{"formula": "hydroxylated α-cristobalite SiO2(101) (single silanols, 4.9 OH/nm²)", "case": "band of the symmetric C-H stretch of CH3 bonded to C (one mode per cell) at the reacting site after the step O-SiMe3* + ZnEt2 → O-ZnEt* + SiMe3Et (earlier: SiMe3(NMe2) binds at O-H and loses NMe2 as HNMe2), 1.6 nm² per periodic cell", "xc": "PBEsol", "remark": "not checked against measurements; the product may have lower forms", "IR band intensity per simulation cell (electric field along the surface normal) [km/mol]": 0.4}